1. PtPdSe4 (space group P21/c): rVV10 volume per atom 23.4 Å³ per atom